{"compound": "amorphous Al2O3 with 7.2 OH per nm²", "system": "F atom (bonded to Ti, and to Al of the surface) of intact adsorbed TiF4, coverage 0.90 per nm²", "method": "r²SCAN ΔSCF on r²SCAN+rVV10 geometries", "remark": "not checked against measurements; one small patch, and a learned potential made the glass; the surface is metastable, as it has a lower form; partly dissociated, with a bond stretched by over 18%; a bond of the surface opens", "core-level F 1s binding-energy shift (relative to F bonded to Ti in gaseous TiF4) [eV]": -2.78, "initial-state part of the F 1s shift (relative to F bonded to Ti in gaseous TiF4) [eV]": -2.16, "final-state (screening) part of the F 1s shift (relative to F bonded to Ti in gaseous TiF4) [eV]": -0.62}
{"compound": "amorphous In-Ga-Zn oxide (In:Ga:Zn = 1:1:2)", "system": "O atom (bonded to 1 In, 2 Ga and 1 Zn at 1.94 to 2.22 Å), defect-free, quenched sample 1", "method": "LAK on r²SCAN geometries", "remark": "such values missed their lab check; a learned potential made the glass", "quadrupole coupling C_Q of ¹⁷O [MHz]": -1.31}
{"compound": "the reaction CHCHCHCHCHO* + O* → CHCHCHCCHO* + OH* on Cu(111)", "method": "r²SCAN+rVV10//rev-vdW-DF2", "remark": "not checked against measurements", "reaction energy (each species adsorbed separately) [eV]": 0.02}
{"compound": "regular In-O bonding site near the all-amorphous interface of HfO2 on InGaZn4O7", "system": "0.7 Å into the amorphous InGaZn4O7 from interface 2, total charge 0, reaction: among the atoms of In-O + HF, a step that breaks Ga-F, Zn-O, Zn-O, Zn-O, O-Hf, Hf-O, Hf-O and O-H and forms Zn-F, Zn-O, Zn-O, O-Hf, O-Hf, Hf-O, Hf-O and O-H", "method": "RPBE", "remark": "one path at one site in one model; an end point may not be fully relaxed; may include a change elsewhere in the stack; not checked against measurements", "reaction energy (final less initial state) [eV]": 0.32}